Calculated properties

DFT-r2SCAN predicts that a hexagonal OSc₂Zr(10-10) slab (P6₃/mmc) (13.6 Å slab) has a WF of 2.94 eV.
MACE-MPA-0 (machine-learned potential) gives rhombohedral CoPdSi₄ (R-3m) an average volume per atom of 14.5 A^3/atom.
DFT-r2SCAN gives tetragonal AuCuNi₂ (P4mm) a magnetization M of 0.33 μ_B/atom.
SevenNet-l3i5 (machine-learned potential) predicts that a monoclinic BaCd₂Cs₂O₄(010) slab (C2/m) (7.9 Å slab) has a surface energy γ of 0.35 J/m^2.